Computed values

Crystal	Symmetry	Case	Theory	Result
Ag2CdGeSe2Te2	C2, No. 5	Pb replacing Ag (Pb_Ag), 1-in-8 replacement	r2SCAN	unit cell dimension a 14.00 Å; unit cell dimension b 6.197 Å; lattice parameter c 6.059 Å; average distance from the dopant site to its 4 nearest neighbors 3.014 Å; volume change per atom 2.300 %
Hf4ZrS10	C2/m	-	HSE06+D3	unit cell dimension a 13.59 Å; unit cell dimension b 3.625 Å; lattice parameter c 13.92 Å; crystal density 5.455 g/cm3; average nearest-neighbor distance 2.533 Å; angle β between the conventional lattice vectors a and c 91.94 deg
BaAu2Bi4	P42/mnm	-	r2SCAN	unit cell dimension a 9.521 Å; lattice parameter c 4.639 Å
Hf3TaRu2	P4/mmm	Na substituting for Hf (13-fold site), 1 in 12	r2SCAN	unit cell dimension a 3.215 Å; lattice parameter c 10.37 Å; average distance from the dopant site to its 13 nearest neighbors 3.024 Å; volume change per atom -0.017 %
Hg4Te7Zn3	Cm, No. 8	Cu replacing Hg (Cu_Hg) (site 4 of 4), 1-in-12 replacement	r2SCAN	unit cell dimension a 7.735 Å; unit cell dimension b 4.469 Å; lattice parameter c 25.89 Å; average distance from the dopant site to its 4 nearest neighbors 2.558 Å; volume change per atom -1.895 %
KAuS3	C2/c	Sr substituting for K, 1 in 6	r2SCAN	unit cell dimension a 6.559 Å; unit cell dimension b 11.56 Å; lattice parameter c 7.222 Å; average distance from the dopant site to its 5 nearest neighbors 3.027 Å; volume change per atom -0.436 %
F3HNa4	Pm-3m, No. 221	-	r2SCAN	unit cell dimension a 4.630 Å
B2CaGeO6	R-3, No. 148	In replacing Ge (In_Ge), 1-in-4 replacement	r2SCAN	unit cell dimension a 4.755 Å; lattice parameter c 15.91 Å; average distance from the dopant site to its 6 nearest neighbors 2.116 Å; volume change per atom 3.829 %
sudovikovite (platinum diselenide)	-	Mg replacing Pt (Mg_Pt), doped with 5.56% magnesium	r2SCAN+D3(BJ)	unit cell dimension a 3.741 Å; lattice parameter c 5.117 Å; average distance from the dopant site to its 6 nearest neighbors 2.640 Å; volume change per atom -1.526 %
FeGa4Rh5	P4/mmm, No. 123	-	r2SCAN	unit cell dimension a 3.000 Å; lattice parameter c 14.98 Å; crystal density 10.46 g/cm3; average nearest-neighbor distance 2.586 Å; smallest interatomic separation 2.574 Å
wurtzite-stannite Cu2HgS4Si	-	Sn replacing Si (Sn_Si), 1-in-4 replacement	HSE06	unit cell dimension a 7.698 Å; unit cell dimension b 6.582 Å; lattice parameter c 6.335 Å; average distance from the dopant site to its 4 nearest neighbors 2.398 Å; volume change per atom 2.632 %
Nb2O7Sr3	I4/mmm, No. 139	-	r2SCAN	unit cell dimension a 4.021 Å; lattice parameter c 20.75 Å
In2N7Sc2Y3	Imm2, No. 44	Cd replacing In (Cd_In) (site 2 of 2), 1-in-4 replacement	r2SCAN	unit cell dimension a 3.354 Å; unit cell dimension b 4.760 Å; lattice parameter c 23.19 Å; average distance from the dopant site to its 6 nearest neighbors 2.397 Å; volume change per atom 0.455 %
Pt4Si4Zr3	C2/m, No. 12	-	r2SCAN	unit cell dimension a 7.902 Å; unit cell dimension b 13.06 Å; lattice parameter c 4.025 Å
Ir2Se4Zn	I4_1/amd, No. 141	-	r2SCAN	unit cell dimension a 7.431 Å; lattice parameter c 10.51 Å
As2BaCa	P-6m2, No. 187	-	r2SCAN	unit cell dimension a 4.777 Å; lattice parameter c 6.395 Å; crystal density 4.299 g/cm3; average nearest-neighbor distance 2.866 Å; smallest interatomic separation 2.531 Å
Heusler GeLiNi2	Fm-3m, No. 225	Mn replacing Ni (Mn_Ni), 1-in-16 replacement	r2SCAN	unit cell dimension a 5.647 Å; average distance from the dopant site to its 8 nearest neighbors 2.523 Å; volume change per atom 1.641 %
CuIn3P2S2	P-4m2, No. 115	Cl replacing S (Cl_S), 1-in-8 replacement	r2SCAN	unit cell dimension a 4.125 Å; lattice parameter c 11.29 Å; average distance from the dopant site to its 4 nearest neighbors 2.786 Å; volume change per atom 2.327 %
Ti2PtCu	P4/mmm	-	r2SCAN	unit cell dimension a 3.909 Å; lattice parameter c 3.846 Å
Ag4In5	C2/m, No. 12	Pb replacing In (Pb_In) (10-fold site), 1-in-15 replacement	PBEsol	unit cell dimension a 10.59 Å; unit cell dimension b 3.316 Å; lattice parameter c 11.79 Å; average distance from the dopant site to its 10 nearest neighbors 3.235 Å; volume change per atom 1.585 %
Mg2InPN4	Pmn21	-	r2SCAN	unit cell dimension a 6.433 Å; unit cell dimension b 5.662 Å; lattice parameter c 5.231 Å
sodium lutetium sulfide	I4_1/amd, No. 141	-	HSE06	unit cell dimension a 5.467 Å; lattice parameter c 11.45 Å; crystal density 5.085 g/cm3; average nearest-neighbor distance 2.686 Å; S–neighbour distance averaged over the 5 closest atoms 2.726 Å
InGa5N3As3	P3m1	Si substituting for N (site 1 of 3), 1 in 12	r2SCAN	unit cell dimension a 3.683 Å; lattice parameter c 18.35 Å; average distance from the dopant site to its 4 nearest neighbors 2.350 Å; volume change per atom 3.480 %
Ga3InSSe3	-	Si replacing Ga (Si_Ga) (next to 1 In, 1 S and 2 Se) in a sheet, 1-in-12 replacement	r2SCAN	unit cell dimension a 3.791 Å; unit cell dimension b 6.629 Å; thickness between the outermost atoms 5.095 Å; average distance from the dopant site to its 4 nearest neighbors 2.388 Å; ΔA_atom/A_atom 1.082 %